First-principles data

We ran WC on CuYMgAs2 [P3m1] (remark: doubtful: it includes the strain energy of another functional's geometry) and found that its formation energy is -0.84 eV per atom.
When CuYMgP2 [P3m1] is calculated with PET-OMAD-S (machine-learned potential), the formation energy is -0.95 eV per atom.
We ran LAK on SnGeSi2C2 [Pmm2] (2 + 2 superlattice) (remark: doubtful: it includes the strain energy of another functional's geometry) and found that its formation energy is 0.58 eV per atom.
When Ti3Sb [Cmcm] is calculated with PET-OMat-S (machine-learned potential), the formation energy is -0.36 eV per atom.
When WVB2 [Imm2] is calculated with PBEsol, the formation energy is 0.06 eV per atom.
When Pt2Co [I4/mmm] is calculated with PET-OMat-S (machine-learned potential), the formation energy is -0.11 eV per atom.
When Nb2Ta2C3 [R-3m] (2 + 2 superlattice) is calculated with r2SCAN+SOC (remark: doubtful: it includes the strain energy of another functional's geometry), the formation energy is -0.72 eV per atom.
We ran r2SCAN on Ni6CuAu [P2/c] (2 + 2 superlattice) (remark: doubtful: it includes the strain energy of another functional's geometry) and found that its formation energy is 0.08 eV per atom.
We ran MACE-MPA-0 (machine-learned potential) on La2CoNi [P-6m2] (4 + 4 superlattice) and found that its formation energy is -0.19 eV per atom.
We ran PET-OMat-S (machine-learned potential) on AlTiZrHfN [Amm2] (1 + 1 superlattice) and found that its formation energy is -0.99 eV per atom.
We ran OFR2 on Ti3GeN [Cmcm] (remark: doubtful: it includes the strain energy of another functional's geometry) and found that its formation energy is -1.27 eV per atom.
We ran r2SCAN on InAu [P63/mmc] and found that its formation energy is -0.28 eV per atom. In experiments on InAu (phase not stated), the formation enthalpy is -10.8 kcal/mol (298.15 K).